Formula	Space group	Case	Functional	Remark	Surface energy [J/m2]	experimental value
hafnium palladium silicide HfPdSi	Pnma	(001) facet, 15.2 Å thick layer	PET-OMat-S (machine-learned potential)	-	2.12	-
Pd4S	P-421c	(100) surface, 5.1 Å film	r2SCAN meta-GGA	doubtful: it includes the strain energy of another functional's geometry	1.00	-
stishovite (silicon dioxide)	-	(001) facet, 6.7 Å thick layer	BKS (force field)	-	4.41	SiO2 (amorphous): mean surface energy = 0.26 J/m² (siloxane (Si-O-Si) surface)
(11-20) anti-CdI2-type dititanium oxide surface	P-3m1	6.0 Å thick layer	SevenNet-l3i5 (machine-learned potential)	-	1.33	-
rock-salt LuBi	Fm-3m	(001) surface, 9.3 Å film	DFT (PBEsol)	doubtful: it includes the strain energy of another functional's geometry	0.62	-
(10-10) wurtzite magnesium sulphide surface	-	13.9 Å thick layer	DFT-LDA	-	0.67	-
(11-20) aluminium oxide surface	R3m	4.5 Å thick layer	DFT-LDA	doubtful: it includes the strain energy of another functional's geometry	2.19	Al2O3 (phase not stated): mean surface energy = 0.905 J/m² (polycrystal)
chromium zinc telluride CrZn2Te3	Imm2	(010) facet, 19.8 Å thick layer	revPBE	doubtful: it includes the strain energy of another functional's geometry	0.15	-
(100) Zn2SeS surface	Pmn21	5.8 Å thick layer	PBE+U	doubtful: it includes the strain energy of another functional's geometry	0.35	-
Ru3Rh	Pmmn	(010) surface, 8.6 Å film	DFT (PBEsol)	doubtful: it includes the strain energy of another functional's geometry	2.91	-
scandium indium nitride ScInN2	R-3m	(11-20) facet, 6.5 Å thick layer	PET-OMat-S (machine-learned potential)	-	1.81	-
ruthenium zinc germanide Ru2ZnGe	P4/mmm	(110) facet, 4.2 Å thick layer	r2SCAN+rVV10	doubtful: it includes the strain energy of another functional's geometry	2.13	-
Mn-Fe-Co compound MnFe2Co	P4mm	(110) facet, 8.0 Å thick layer	DFT (PBE)	-	2.55	-
(10-10) dichromium carbide surface	P-3m1	12.1 Å thick layer	DFT (PBEsol)	doubtful	3.41	-
(10-10) 211 MAX phase vanadium aluminum carbide surface	-	10.0 Å thick layer	PET-OMAD-S (machine-learned potential)	-	3.18	-
4H-Cu	P63/mmc	(0001) surface, 6.2 Å film	RPBE	doubtful: it includes the strain energy of another functional's geometry	1.09	Cu (fcc, Fm-3m): mean surface energy = 1.75 J/m²